Relaxed structures from a DFT study of the aqueous equilibrium [Ta(C3H2O4)(C3H3O4)(OH)2(H2O)] ⇌ [Ta(C3H2O4)(C3H3O4)(OH)3]⁻ + H⁺; ligand, in any protonation state: malonate

They can include metastable forms and fragments. Learned potentials proposed many of the starting structures.

A dissolved species with 12 outer waters (6 C, 35 H, 24 O and 1 Ta atoms, singlet), relaxed in B3LYP-D4 in a continuum of water:
66
pbc="F F F"
Ta 0.456 1.187 0.663
O 2.425 0.444 0.259
C 3.612 0.977 0.216
O 3.898 2.048 0.752
C 4.671 0.163 -0.506
C 4.232 -0.819 -1.582
O 2.995 -1.294 -1.516
O 4.997 -1.198 -2.451
H 5.175 -0.446 0.268
H 5.435 0.831 -0.923
O 0.621 1.707 -1.322
C 1.422 1.664 -2.349
O 2.547 2.147 -2.358
C 0.881 0.956 -3.589
C -0.565 0.547 -3.462
O -0.747 -0.683 -3.027
O -1.491 1.315 -3.717
H 0.994 1.636 -4.445
H 1.518 0.076 -3.758
O 0.474 0.119 2.249
O 1.322 2.738 1.392
O -0.062 -0.698 -0.276
O -1.324 1.785 0.665
H -0.758 -1.262 0.199
H 2.31 2.747 1.347
H -0.265 -0.387 2.682
H -2.047 1.731 -0.052
H 2.504 -0.802 -0.797
H -1.757 -1.001 -3.016
H -0.267 -0.72 -1.232
O -3.097 -1.567 -3.041
H -3.466 -1.445 -2.13
H -3.597 -0.933 -3.61
O 0.823 -3.143 -2.327
H 0.296 -2.415 -2.702
H 1.662 -2.712 -2.082
O -1.838 -2.161 0.898
H -1.416 -3.035 0.701
H -1.781 -1.969 1.859
O -3.88 -1.057 -0.492
H -3.211 -1.509 0.08
H -4.752 -1.303 -0.148
O -2.306 1.651 3.359
H -2.166 1.705 2.392
H -1.513 2.128 3.709
O -1.664 -0.985 3.41
H -1.552 -1.343 4.304
H -2.013 -0.059 3.517
O -3.126 1.511 -1.163
H -3.455 0.603 -0.961
H -2.685 1.44 -2.029
O 1.702 1.644 5.727
H 2.114 1.009 5.089
H 1.215 1.089 6.355
O -4.012 0.472 -4.632
H -3.177 0.893 -4.335
H -4.718 1.024 -4.26
O 2.757 0.048 3.765
H 1.962 0.007 3.181
H 2.943 -0.873 4.003
O -0.51 -4.286 -0.14
H 0.175 -4.693 0.412
H -0.017 -3.867 -0.888
O 0.013 3.049 4.03
H 0.49 3.016 3.179
H 0.593 2.555 4.658

A dissolved species (6 C, 6 H, 10 O and 1 Ta atoms, charge -1, singlet), relaxed in B3LYP-D4 in a continuum of water:
23
pbc="F F F"
Ta -0.852 -0.444 -0.654
O -1.25 -1.687 0.89
C -1.304 -1.608 2.201
O -1.793 -2.502 2.877
C -0.691 -0.373 2.834
C -1.006 0.951 2.156
O -1.054 0.947 0.853
O -1.177 1.971 2.816
H 0.405 -0.499 2.763
H -0.959 -0.324 3.895
O -0.248 1.06 -1.87
C 0.88 1.642 -2.204
O 0.899 2.722 -2.781
C 2.163 0.892 -1.898
C 2.232 0.171 -0.562
O 1.136 -0.391 -0.138
O 3.289 0.096 0.059
H 2.249 0.105 -2.671
H 3.022 1.563 -2.006
O -2.613 -0.196 -1.301
O -0.454 -1.954 -1.768
H -3.17 0.417 -1.801
H 0.298 -2.559 -1.689

A dissolved species (6 C, 8 H, 11 O and 1 Ta atoms, charge -1, singlet), relaxed in B3LYP-D4 in a continuum of water:
26
pbc="F F F"
Ta -0.54 0.384 -1.936
O -0.329 0.656 0.205
C -1.034 0.389 1.233
O -2.215 -0.026 1.184
C -0.342 0.599 2.567
C -1.135 0.359 3.84
O -0.639 0.548 4.94
O -2.381 -0.068 3.721
H 0.058 1.625 2.601
H 0.543 -0.06 2.596
O 0.064 -1.531 -1.527
C 1.139 -2.134 -1.095
O 1.234 -3.358 -1.075
C 2.26 -1.252 -0.576
C 2.543 0.01 -1.376
O 1.518 0.669 -1.834
O 3.698 0.394 -1.549
H 1.945 -0.915 0.43
H 3.178 -1.839 -0.465
O -0.645 -0.034 -3.805
O -0.66 2.291 -2.103
O -2.371 -0.007 -1.519
H -0.735 0.591 -4.54
H -2.592 -0.15 2.738
H -2.615 -0.087 -0.566
H 0.054 2.945 -2.089

A dissolved species (6 C, 6 H, 10 O and 1 Ta atoms, charge -1, singlet), relaxed in B3LYP-D4 in a continuum of water:
23
pbc="F F F"
Ta -0.873 -1.324 0.02
O -1.609 -0.37 1.671
C -1.31 0.565 2.527
O -2.007 0.804 3.506
C -0.072 1.411 2.251
C 1.123 0.666 1.73
O 1.066 -0.276 0.942
O 2.272 1.132 2.17
H 0.194 1.991 3.14
H -0.351 2.125 1.453
O -0.949 0.547 -0.878
C -0.527 1.089 -1.981
O -0.555 2.304 -2.171
C -0.039 0.149 -3.073
C 0.774 -1.055 -2.63
O 1.72 -1.457 -3.3
O 0.397 -1.665 -1.537
H -0.949 -0.259 -3.55
H 0.515 0.711 -3.832
O -2.381 -2.004 -0.587
O -0.17 -2.866 0.981
H 3.017 0.64 1.769
H 0.713 -2.858 1.381

A dissolved species (6 C, 10 H, 12 O and 1 Ta atoms, charge -1, singlet), relaxed in B3LYP-D4 in a continuum of water:
29
pbc="F F F"
Ta 1.455 0.692 1.42
O 2.192 -0.836 0.247
C 2.078 -1.639 -0.766
O 2.836 -2.593 -0.937
C 0.969 -1.345 -1.778
C 1.505 -0.53 -2.947
O 1.677 -1.021 -4.055
O 1.79 0.735 -2.723
H 0.595 -2.297 -2.171
H 0.16 -0.792 -1.288
O -0.457 -0.197 0.914
C -1.66 0.218 0.84
O -2.039 1.341 1.248
C -2.643 -0.749 0.206
C -4.095 -0.323 0.078
O -4.427 0.879 0.519
O -4.93 -1.063 -0.417
H -2.616 -1.695 0.771
H -2.274 -1.002 -0.802
O 0.391 2.052 2.258
O 1.318 1.595 -0.389
O 3.152 1.506 1.843
O 1.531 -0.56 2.899
H 1.582 1.062 -1.765
H -0.574 2.055 2.055
H 0.87 2.453 -0.415
H 3.527 2.251 1.348
H -3.596 1.317 0.89
H 1.685 -1.515 2.917

A dissolved species (6 C, 6 H, 10 O and 1 Ta atoms, charge -1, singlet), relaxed in B3LYP-D4 in a continuum of water:
23
pbc="F F F"
Ta 0.986 -0.625 -0.011
O 0.124 -1.358 -1.692
C -1.084 -1.646 -2.116
O -1.321 -1.831 -3.302
C -2.167 -1.796 -1.064
C -2.154 -0.797 0.081
O -0.987 -0.428 0.528
O -3.203 -0.397 0.579
H -3.152 -1.804 -1.542
H -2.007 -2.788 -0.601
O 1.556 0.451 1.605
C 1.479 1.7 2.005
O 2.107 2.103 2.975
C 0.539 2.607 1.233
C 0.579 2.476 -0.282
O 0.732 1.274 -0.766
O 0.443 3.46 -1.003
H -0.485 2.323 1.536
H 0.703 3.651 1.523
O 1.053 -2.226 1.043
O 2.676 -0.864 -0.829
H 3.106 -1.016 -1.681
H 0.477 -2.469 1.783

A dissolved species (6 C, 8 H, 11 O and 1 Ta atoms, charge -1, singlet), relaxed in B3LYP-D4 in a continuum of water:
26
pbc="F F F"
Ta 0.101 0.869 0.526
O 1.155 0.577 -1.227
C 1.248 1.144 -2.397
O 1.899 0.65 -3.314
C 0.552 2.484 -2.571
C -0.813 2.619 -1.922
O -0.955 2.109 -0.727
O -1.725 3.215 -2.486
H 1.202 3.23 -2.077
H 0.49 2.74 -3.634
O -0.057 -4.713 1.058
C 0.071 -3.506 1.205
O 1.257 -2.941 1.087
C -1.117 -2.604 1.513
C -1.585 -1.858 0.264
O -0.894 -0.808 -0.075
O -2.547 -2.251 -0.387
H -1.937 -3.232 1.878
H -0.83 -1.869 2.278
O -1.276 1.102 1.857
O 1.328 -0.399 1.442
O 1.182 2.299 1.166
H 1.264 -1.934 1.242
H 2.008 2.412 1.657
H 2.159 -0.096 1.837
H -2.181 0.761 1.805

A dissolved species (6 C, 10 H, 12 O and 1 Ta atoms, charge -1, singlet), relaxed in B3LYP-D4 in a continuum of water:
29
pbc="F F F"
Ta -1.395 -0.316 -1.545
O 0.098 1.246 -1.32
C 0.36 2.176 -0.486
O -0.291 2.389 0.562
C 1.56 3.039 -0.837
C 1.857 4.249 0.032
O 2.751 5.029 -0.253
O 1.122 4.424 1.117
H 1.466 3.376 -1.881
H 2.454 2.392 -0.817
O -0.218 -1.201 0.069
C -0.284 -2.266 0.761
O -1.16 -3.152 0.604
C 0.791 -2.426 1.823
C 0.733 -3.643 2.731
O 1.542 -3.798 3.633
O -0.218 -4.534 2.51
H 0.797 -1.526 2.457
H 1.771 -2.435 1.318
O -2.399 0.494 -2.984
O -2.282 0.674 -0.13
O -2.448 -1.919 -1.442
O 0.004 -0.973 -2.74
H -3.19 1.032 -2.828
H 0.895 -0.609 -2.841
H -1.784 1.37 0.351
H -2.188 -2.569 -0.746
H -0.777 -4.207 1.733
H 0.435 3.684 1.151

A dissolved species (6 C, 6 H, 10 O and 1 Ta atoms, charge -1, singlet), relaxed in B3LYP-D4 in a continuum of water:
23
pbc="F F F"
Ta -1.037 0.289 0.221
O -0.253 -0.447 -1.553
C 0.15 -1.601 -2.003
O 0.581 -1.75 -3.143
C 0.105 -2.771 -1.031
C -1.085 -2.812 -0.091
O -1.435 -1.676 0.47
O -1.67 -3.857 0.16
H 0.182 -3.717 -1.578
H 1.002 -2.67 -0.392
O 0.841 0.05 0.981
C 1.923 0.759 1.157
O 2.992 0.25 1.476
C 1.786 2.263 1
C 0.856 2.757 -0.093
O -0.265 2.098 -0.27
O 1.123 3.756 -0.747
H 2.775 2.72 0.882
H 1.357 2.629 1.952
O -1.615 0.65 2.023
O -2.65 0.795 -0.619
H -2.54 0.786 2.282
H -3.121 1.498 -1.086

A dissolved species with 12 outer waters (6 C, 30 H, 22 O and 1 Ta atoms, charge -1, singlet), relaxed in B3LYP-D4 in a continuum of water:
59
pbc="F F F"
Ta -0.793 1.149 -1.049
O -1.488 0.006 0.495
C -1.095 -0.283 1.699
O -1.559 -1.249 2.311
C -0.008 0.559 2.339
C 0.143 1.979 1.837
O 0.018 2.184 0.571
O 0.413 2.901 2.621
H 0.943 0.045 2.106
H -0.127 0.542 3.428
O 0.398 2.218 -2.275
C 1.648 2.244 -2.654
O 2.147 3.267 -3.117
C 2.443 0.961 -2.558
C 2.163 0.051 -1.375
O 0.971 0.039 -0.883
O 3.059 -0.687 -0.947
H 2.176 0.373 -3.456
H 3.515 1.18 -2.619
O -2.109 2.487 -1.196
O -1.524 -0.118 -2.246
H -1.933 3.485 -1.092
H -1.613 -1.12 -2.15
O -0.113 5.364 1.403
H -0.588 5.89 2.065
H 0.097 4.514 1.855
O -1.507 5.004 -0.961
H -0.827 5.169 -1.659
H -1.028 5.126 -0.105
O -1.794 -2.675 -1.873
H -0.966 -3.171 -1.606
H -2.17 -3.166 -2.62
O -0.047 -5.435 3.224
H 0.737 -6.004 3.208
H 0.305 -4.508 3.175
O 0.276 -4.111 -0.991
H 0.938 -3.619 -0.454
H -0.245 -4.638 -0.335
O 0.769 -2.846 3.003
H 1.251 -2.746 2.15
H -0.057 -2.34 2.883
O 0.707 2.518 5.363
H 1.268 3.252 5.655
H 0.616 2.647 4.392
O -0.313 0.072 -4.841
H -0.959 -0.319 -5.447
H -0.744 0.03 -3.963
O -2.949 -3.096 0.687
H -2.504 -2.427 1.251
H -2.654 -2.884 -0.225
O -1.384 -5.405 0.786
H -1.985 -4.626 0.853
H -0.929 -5.459 1.659
O 0.419 5.474 -2.903
H 1.01 4.694 -3.015
H 0.015 5.608 -3.774
O 2.154 -2.772 0.585
H 2.486 -1.98 0.091
H 2.927 -3.348 0.689

A dissolved species with 12 outer waters (6 C, 30 H, 22 O and 1 Ta atoms, charge -1, singlet), relaxed in B3LYP-D4 in a continuum of water:
59
pbc="F F F"
Ta 0.046 -0.411 0.163
O -0.442 -1.591 1.73
C -0.42 -1.544 3.036
O -0.967 -2.414 3.711
C 0.354 -0.419 3.687
C 0.346 0.931 2.994
O 0.224 0.951 1.704
O 0.497 1.963 3.652
H 1.411 -0.746 3.689
H 0.045 -0.307 4.733
O 0.753 0.925 -1.168
C 1.894 1.419 -1.571
O 1.944 2.469 -2.205
C 3.147 0.623 -1.274
C 3.178 -0.169 0.018
O 2.061 -0.687 0.431
O 4.238 -0.344 0.619
H 3.224 -0.125 -2.085
H 4.026 1.273 -1.339
O -1.712 0.25 -0.249
O -0.056 -1.971 -0.923
H -1.966 0.735 -1.094
H -0.685 -2.762 -0.776
O 1.018 4.141 2.011
H 1.089 4.924 2.577
H 0.832 3.394 2.63
O -1.804 -3.823 -0.485
H -2.558 -3.187 -0.434
H -1.694 -4.149 0.443
O -0.659 3.637 -2.24
H 0.25 3.267 -2.262
H -0.824 3.855 -1.286
O -1.5 -4.672 2.126
H -1.379 -3.883 2.703
H -2.288 -5.118 2.472
O 1.512 -0.5 -4.407
H 1.545 -0.736 -5.345
H 0.557 -0.578 -4.156
O 2.172 -2.578 -2.604
H 1.443 -2.421 -1.971
H 2.038 -1.88 -3.281
O -1.221 4.209 0.374
H -0.419 4.211 0.947
H -1.8 3.512 0.76
O -1.039 -0.89 -3.49
H -0.772 -1.31 -2.649
H -1.462 -0.046 -3.216
O -2.784 2.161 1.476
H -3.722 2.232 1.243
H -2.443 1.42 0.927
O -2.199 1.473 -2.515
H -3.105 1.743 -2.724
H -1.652 2.313 -2.47
O 3.855 -1.494 3.155
H 4.74 -1.685 3.497
H 4.011 -1.117 2.259
O -3.66 -1.79 -0.257
H -4.202 -1.633 -1.044
H -3.013 -1.05 -0.245

A dissolved species with 12 outer waters (6 C, 32 H, 23 O and 1 Ta atoms, charge -1, singlet), relaxed in B3LYP-D4 in a continuum of water:
62
pbc="F F F"
Ta 0.405 1.025 -0.86
O 0.641 0.652 1.253
C -0.096 0.289 2.225
O -1.345 0.177 2.151
C 0.632 -0.004 3.522
C -0.183 -0.462 4.717
O 0.362 -0.746 5.776
O -1.492 -0.539 4.59
H 1.184 0.903 3.82
H 1.405 -0.764 3.323
O 1.024 -1 -0.943
C 2.123 -1.65 -0.707
O 2.256 -2.849 -0.968
C 3.264 -0.905 -0.037
C 3.5 0.525 -0.48
O 2.464 1.251 -0.747
O 4.648 0.978 -0.544
H 3.002 -0.851 1.036
H 4.19 -1.483 -0.126
O 0.277 1.027 -2.744
O 0.312 2.903 -0.566
O -1.439 0.578 -0.526
H 0.076 0.31 -3.435
H -1.734 -0.276 3.648
H -1.704 0.399 0.405
H 1.016 3.571 -0.854
O -1.507 3.451 1.543
H -1.758 2.556 1.817
H -0.866 3.305 0.815
O 4.625 3.751 -0.717
H 4.663 2.765 -0.704
H 5.326 4.024 -1.328
O -0.33 -0.771 -4.504
H -1.149 -1.203 -4.127
H 0.33 -1.479 -4.559
O -1.262 -2.702 -1.077
H -0.815 -3.576 -1.173
H -0.515 -2.067 -1.042
O -2.519 -1.852 -3.375
H -2.096 -2.247 -2.575
H -3.024 -1.088 -3.002
O 0.419 -4.843 -1.445
H 0.51 -5.477 -0.719
H 1.118 -4.166 -1.285
O -2.763 -2.229 1.165
H -2.302 -1.49 1.598
H -2.2 -2.442 0.379
O -5.011 -1.257 -0.083
H -5.511 -0.729 0.558
H -4.224 -1.593 0.418
O -3.741 0.247 -2.047
H -4.267 -0.247 -1.374
H -2.912 0.465 -1.566
O 2.108 4.527 -1.558
H 2.012 4.139 -2.46
H 3.014 4.261 -1.263
O 1.672 3.165 -3.935
H 1.146 2.418 -3.571
H 1.08 3.606 -4.562
O -1.211 -1.505 7.976
H -2.13 -1.535 7.67
H -0.697 -1.24 7.182

A dissolved species with 12 outer waters (6 C, 32 H, 23 O and 1 Ta atoms, charge -1, singlet), relaxed in B3LYP-D4 in a continuum of water:
62
pbc="F F F"
Ta -0.129 1.034 -1.135
O -0.189 1.662 0.914
C -1.112 1.918 1.768
O -2.297 2.144 1.461
C -0.668 1.952 3.224
C 0.387 0.898 3.503
O 1.571 1.189 3.656
O -0.003 -0.352 3.556
H -1.537 1.816 3.879
H -0.232 2.943 3.413
O 0.172 -0.84 -0.28
C 1.143 -1.495 0.266
O 1.071 -2.709 0.498
C 2.392 -0.737 0.667
C 2.835 0.389 -0.244
O 1.924 1.104 -0.82
O 4.039 0.629 -0.391
H 2.166 -0.268 1.641
H 3.218 -1.438 0.826
O -0.058 0.161 -2.85
O 0.061 2.797 -1.754
O -2.063 0.972 -0.957
H 0.026 0.68 -3.701
H -1.024 -0.513 3.455
H -2.424 1.425 -0.155
H 0.862 3.38 -1.944
O 2.2 -1.667 -2.991
H 1.731 -2.492 -2.74
H 1.5 -0.989 -2.936
O -2.467 -0.908 3.401
H -2.712 -1.461 2.611
H -3.098 -0.148 3.402
O 0.576 -3.861 -2.165
H 0.686 -3.639 -1.223
H -0.223 -3.349 -2.445
O -3.375 -1.398 -1.2
H -4.272 -1.242 -1.533
H -2.957 -0.502 -1.134
O 0.248 1.589 -5.077
H 0.474 2.493 -4.802
H -0.575 1.687 -5.582
O -3.185 -2.495 1.343
H -3.289 -2.079 0.456
H -2.472 -3.167 1.219
O -1.132 -4.29 1.007
H -0.372 -3.7 0.793
H -1.263 -4.818 0.205
O -4.144 1.302 3.31
H -4.981 1.111 2.861
H -3.573 1.721 2.625
O 2.151 4.297 -2.235
H 2.153 4.618 -3.149
H 2.991 3.775 -2.138
O -1.471 -2.259 -3.072
H -2.202 -2.081 -2.44
H -0.963 -1.418 -3.069
O 4.448 2.864 -1.96
H 5.154 3.373 -1.534
H 4.319 2.069 -1.385
O 3.5 -0.788 4.088
H 2.794 -0.117 3.955
H 3.673 -0.775 5.041
